Formula	Space group	System	Functional	Remark	Result
In1 La1 Pd1	#189	(10-10) facet, thickness t = 19.7 Å	r²SCAN+SOC	doubtful: it includes the strain energy of another functional's geometry	surface formation energy 1.12 J/m^2
Bi1 Sc3 Te3 Y1	#38	-	PET-MAD-S 1.6 (machine-learned potential)	-	enthalpy of formation -1.25 eV atom⁻¹
Na6 P4 W1	#186	-	DFT (PBEsol)	-	calculated largest spacing between adjacent energy levels near the Fermi level 1.249 eV; calculated E_gap (HOMO-LUMO) 1.249 eV
MgCdZnSe3	P63mc	(10-10) surface, 10.8 Å film	DFT-LDA	doubtful: it includes the strain energy of another functional's geometry	surface formation energy 0.46 J/m^2
ordered In0.75Al0.25N	#6	neutral Al-site vacancy (site 1 of 2), simulation box of 32 atoms	DFT-LDA	-	M_tot per cell 2.993 μ_B; largest single-site spin moment (m_max) 0.771 μ_B
MgTaRh2	I4/mmm	-	DFT (PBEsol)	-	minimum optical phonon frequency ω_min at the Γ point (imaginary modes negative) 131.8 cm-1
Cd4ZnSe2Te3	C2	Sb substituting for Te (site 3 of 3), 1 in 9	SOGGA	doubtful	M_tot per cell 0.160 μ_B; largest single-site spin moment (m_max) 0.023 μ_B
Br4 I2 K2 Ti1	#12	-	PET-OMat-S (machine-learned potential)	-	cell volume per atom 37.6 Å^3/atom
Nb2 Ni1 Pt1	#123	-	HSE06 hybrid DFT	-	N(E) within ~0.4 eV of EF 0.506 states/eV per atom
Bi4 Ge3 O12	#220	Mg on the Ge site, 1 in every 6 substituted	DFT (PBEsol)	-	energy of substitution 2.18 eV
Li2 Ra1 S4 Si1	#121	-	HSE06 hybrid DFT	-	calculated Eg (direct) 3.848 eV
As3 Nb4 P3 Ta2	#44	neutral As-site vacancy (site 1 of 3), simulation box of 48 atoms	HSE06 hybrid DFT	-	N(E) within ~0.4 eV of EF 0.203 states/eV per atom
Ti4IrRh	P4/mmm	neutral Ti vacancy (next to 1 Ir, 4 Rh and 9 Ti), 24-atom cell, from the pure elements	DFT-LDA	doubtful: it includes the strain energy of another functional's geometry	defect formation energy 3.68 eV
Co4 Rh3	#160	-	DFT (PBEsol)	-	calculated energy band gap 0.00 eV
Co3 In2 O8	#12	(110) facet, thickness t = 4.9 Å	DFT (PBEsol)	-	total magnetic moment per atom 0.38 μ_B/atom
Al1 Mg2 Pt1	#194	-	EAM (force field)	-	cell volume per atom 20.1 Å^3/atom